Simulation summary

With DFT-r2SCAN, we obtain for host O atom near the interface of a-SiO₂ on a-InGaZnO₄ (3.2 Å into the amorphous SiO2 from interface 1, total charge +1, reaction: O-H → H on another O, sought towards the channel's middle) (remark: one path at one site in one model; may include a change elsewhere in the stack; only H's modes are counted; not checked against measurements) a forward-barrier shift from zero-point motion with hydrogen of -0.119 eV, a ZPE correction to the forward barrier (D) of -0.084 eV, a ZPE correction to the reverse activation energy (H) of -0.118 eV, a ΔZPE of the reverse barrier with deuterium of -0.084 eV, a zero-point energy contribution to ΔE of reaction, with hydrogen of 0.000 eV and a ZPE correction to ΔE_rxn with D in place of H of 0.000 eV.
With DFT-r2SCAN, we obtain for a Si dangling bond back-bonded to three O atoms near the Si(001)/SiO₂ interface, model 2 (2.6 Å into the amorphous SiO2 from interface 1, total charge 0, reaction: Si-H + NH3 → Si-NH2 + H2) (remark: one path at one site in one model; only H's modes are counted; not checked against measurements) a forward-barrier shift from zero-point motion with hydrogen of -0.165 eV, a ZPE correction to the forward barrier (D) of -0.117 eV, a ZPE correction to the reverse activation energy (H) of 0.065 eV, a ΔZPE of the reverse barrier with deuterium of 0.046 eV, a zero-point energy contribution to ΔE of reaction, with hydrogen of -0.230 eV and a ZPE correction to ΔE_rxn with D in place of H of -0.163 eV.
Calculations on an N dangling bond (backed by two Si) near the interface of Si2N2O on Si(001) (4.6 Å into the amorphous Si2N2O from interface 1, total charge 0, reaction: N• + H2 → N-H + H) with DFT-r2SCAN (remark: one path at one site in one model; only H's modes are counted; not checked against measurements) yield a forward-barrier shift from zero-point motion with hydrogen of -0.125 eV, a ZPE correction to the forward barrier (D) of -0.088 eV, a ZPE correction to the reverse activation energy (H) of -0.069 eV, a ΔZPE of the reverse barrier with deuterium of -0.049 eV, a zero-point energy contribution to ΔE of reaction, with hydrogen of -0.056 eV and a ZPE correction to ΔE_rxn with D in place of H of -0.039 eV.
Calculations on a threefold-coordinated N with a dangling bond (bonded to two Si and one Ga) near Si₃N₄/Al₀.₂₅Ga₀.₇₅N interfaces on polar Al₀.₂₅Ga₀.₇₅N faces (1.1 Å into the amorphous Si3N4 from interface 1, the metal face, (0001), of Al0.25Ga0.75N against Si3N4, total charge 0, reaction: N-H + H′2 → N-H′ + HH′) with DFT-r2SCAN (remark: one path at one site in one model; an end point may not be fully relaxed; more than one step, with one saddle converged; the path dips below its start; only H's modes are counted; not checked against measurements) yield a forward-barrier shift from zero-point motion with hydrogen of -0.096 eV, a ZPE correction to the forward barrier (D) of -0.068 eV, a ZPE correction to the reverse activation energy (H) of -0.076 eV, a ΔZPE of the reverse barrier with deuterium of -0.054 eV, a zero-point energy contribution to ΔE of reaction, with hydrogen of -0.021 eV and a ZPE correction to ΔE_rxn with D in place of H of -0.015 eV.
Calculations on a Si dangling bond with three Si back-bonds near the SiO₂/Si₀.₇₅Ge₀.₂₅(001) interface, the Si₀.₇₅Ge₀.₂₅ strained to Si (0.8 Å into the Si0.75Ge0.25 from interface 2, total charge +1, reaction: Si-H + H on an anion → bare Si + H2) with DFT-r2SCAN (remark: one path at one site in one model; the H2 is bound to the site; the reactants have a lower arrangement; only H's modes are counted; the same calculation in HSE06 missed its lab check) yield a forward-barrier shift from zero-point motion with hydrogen of -0.118 eV, a ZPE correction to the forward barrier (D) of -0.084 eV, a ZPE correction to the reverse activation energy (H) of 0.004 eV, a ΔZPE of the reverse barrier with deuterium of 0.003 eV, a zero-point energy contribution to ΔE of reaction, with hydrogen of -0.122 eV and a ZPE correction to ΔE_rxn with D in place of H of -0.086 eV.
With DFT-r2SCAN, we obtain for a regular Si-O bond near the interface of Al2O3 on Si(001) (0.0 Å into the Si from interface 1, the upper (001) face of Si against Al2O3, total charge 0, reaction: Si-O + H2O → Si-OH + H-O) (remark: one path at one site in one model; the bonds that change differ from those named; only H's modes are counted; not checked against measurements) a forward-barrier shift from zero-point motion with hydrogen of -0.054 eV, a ZPE correction to the forward barrier (D) of -0.038 eV, a ZPE correction to the reverse activation energy (H) of -0.046 eV, a ΔZPE of the reverse barrier with deuterium of -0.032 eV, a zero-point energy contribution to ΔE of reaction, with hydrogen of -0.008 eV and a ZPE correction to ΔE_rxn with D in place of H of -0.006 eV.
Calculations on a regular O atom near the interface of amorphous Al2O3 on β-Ga2O3(-201) (1.9 Å into the amorphous Al2O3 from interface 2, total charge +1, reaction: O-H → H on another O, sought towards the channel's middle) with DFT-r2SCAN (remark: one path at one site in one model; only H's modes are counted, with one too many at the saddle; not checked against measurements) yield a forward-barrier shift from zero-point motion with hydrogen of -0.112 eV, a ZPE correction to the forward barrier (D) of -0.079 eV, a ZPE correction to the reverse activation energy (H) of -0.110 eV, a ΔZPE of the reverse barrier with deuterium of -0.078 eV, a zero-point energy contribution to ΔE of reaction, with hydrogen of -0.001 eV and a ZPE correction to ΔE_rxn with D in place of H of -0.001 eV.
Calculations on a regular Hf-O bond near the interface of amorphous HfO2 on amorphous SiO2 (2.1 Å into the amorphous HfO2 from interface 1, total charge 0, reaction: Hf-O + HF → Hf-F + H-O) with DFT-r2SCAN (remark: one path at one site in one model; only H's modes are counted, with one too many at the saddle; not checked against measurements) yield a forward-barrier shift from zero-point motion with hydrogen of 0.019 eV, a ZPE correction to the forward barrier (D) of 0.013 eV, a ZPE correction to the reverse activation energy (H) of -0.008 eV, a ΔZPE of the reverse barrier with deuterium of -0.005 eV, a zero-point energy contribution to ΔE of reaction, with hydrogen of 0.026 eV and a ZPE correction to ΔE_rxn with D in place of H of 0.019 eV.